Simulation summary

Task: estimate the r2SCAN meta-GGA result for cubic MgNi6Sc12 [Im-3, no. 204].
Answer: unscreened plasma frequency 1.53 eV, rms band velocity at the Fermi level 1.20 ×10⁵ m/s, ρλ 27.8 ×10⁻¹⁶ Ω m² and degree of spin polarization of the current -29 %

Task: estimate the r2SCAN meta-GGA result for Ca2IrAuN [P4/mmm].
Answer: unscreened plasma frequency 5.15 eV, rms band velocity at the Fermi level 7.48 ×10⁵ m/s, ρλ 14.7 ×10⁻¹⁶ Ω m², lowest Drude plasma frequency 3.26 eV, Drude plasma energy (maximum over directions) 7.63 eV and resistivity–mean free path product along the best axis 7.06 ×10⁻¹⁶ Ω m²

Q: What does r2SCAN meta-GGA give for tetragonal CaGa2IrPt [P4/nmm, no. 129]?
A: The unscreened plasma frequency is 4.54 eV, the rms band velocity at the Fermi level is 6.22 ×10⁵ m/s, the ρλ is 15.4 ×10⁻¹⁶ Ω m², the lowest Drude plasma frequency is 3.18 eV, the Drude plasma energy (maximum over directions) is 5.08 eV and the resistivity–mean free path product along the best axis is 12.4 ×10⁻¹⁶ Ω m².

Task: estimate the r2SCAN meta-GGA result for cubic CaLi2Sn [Fm-3m, no. 225].
Answer: unscreened plasma frequency 0.59 eV, rms band velocity at the Fermi level 3.72 ×10⁵ m/s and ρλ 666 ×10⁻¹⁶ Ω m²

Task: estimate the r2SCAN meta-GGA result for tetragonal Ru3Ta2 [I4/mmm, no. 139].
Answer: unscreened plasma frequency 2.88 eV, rms band velocity at the Fermi level 3.03 ×10⁵ m/s, ρλ 20.8 ×10⁻¹⁶ Ω m², lowest Drude plasma frequency 2.07 eV, Drude plasma energy (maximum over directions) 3.20 eV and resistivity–mean free path product along the best axis 16.9 ×10⁻¹⁶ Ω m²

Task: estimate the r2SCAN meta-GGA result for alpha-ThSi2-type AmSi2.
Answer: unscreened plasma frequency 2.29 eV, rms band velocity at the Fermi level 3.77 ×10⁵ m/s, ρλ 38.2 ×10⁻¹⁶ Ω m², lowest Drude plasma frequency 1.98 eV, Drude plasma energy (maximum over directions) 2.43 eV and resistivity–mean free path product along the best axis 33.7 ×10⁻¹⁶ Ω m²

Q: What does r2SCAN meta-GGA give for MgScTa2N4 [P2/m]?
A: The unscreened plasma frequency is 5.71 eV, the rms band velocity at the Fermi level is 6.49 ×10⁵ m/s, the ρλ is 10.5 ×10⁻¹⁶ Ω m², the lowest Drude plasma frequency is 3.99 eV, the Drude plasma energy (maximum over directions) is 6.54 eV and the resistivity–mean free path product along the best axis is 8.25 ×10⁻¹⁶ Ω m².

Q: What does r2SCAN meta-GGA give for orthorhombic In3La3Zn2 [Immm, no. 71]?
A: The unscreened plasma frequency is 3.11 eV, the rms band velocity at the Fermi level is 4.55 ×10⁵ m/s, the ρλ is 25.3 ×10⁻¹⁶ Ω m², the lowest Drude plasma frequency is 2.33 eV, the Drude plasma energy (maximum over directions) is 3.74 eV and the resistivity–mean free path product along the best axis is 19.2 ×10⁻¹⁶ Ω m².

Task: estimate the r2SCAN meta-GGA result for orthorhombic Al3Ga8La3 [Immm, no. 71].
Answer: unscreened plasma frequency 3.77 eV, rms band velocity at the Fermi level 6.45 ×10⁵ m/s, ρλ 24.1 ×10⁻¹⁶ Ω m², lowest Drude plasma frequency 3.36 eV, Drude plasma energy (maximum over directions) 4.13 eV and resistivity–mean free path product along the best axis 21.5 ×10⁻¹⁶ Ω m²

Task: estimate the r²SCAN+U result for tetragonal BiMnO4 [I41md, no. 109].
Answer: unscreened plasma frequency 1.51 eV, rms band velocity at the Fermi level 2.83 ×10⁵ m/s, ρλ 73.1 ×10⁻¹⁶ Ω m², lowest Drude plasma frequency 1.42 eV, Drude plasma energy (maximum over directions) 1.69 eV and resistivity–mean free path product along the best axis 66.7 ×10⁻¹⁶ Ω m²

Task: estimate the r2SCAN meta-GGA result for trigonal LiSe2Zr [P-3m1, no. 164].
Answer: unscreened plasma frequency 4.02 eV, rms band velocity at the Fermi level 5.62 ×10⁵ m/s, ρλ 17.7 ×10⁻¹⁶ Ω m², lowest Drude plasma frequency 1.70 eV, Drude plasma energy (maximum over directions) 4.78 eV and resistivity–mean free path product along the best axis 12.6 ×10⁻¹⁶ Ω m²

Task: estimate the r2SCAN meta-GGA result for YZr3C2S2 [P3m1].
Answer: unscreened plasma frequency 3.19 eV, rms band velocity at the Fermi level 4.11 ×10⁵ m/s, ρλ 21.2 ×10⁻¹⁶ Ω m², lowest Drude plasma frequency 1.48 eV, Drude plasma energy (maximum over directions) 3.77 eV and resistivity–mean free path product along the best axis 15.8 ×10⁻¹⁶ Ω m²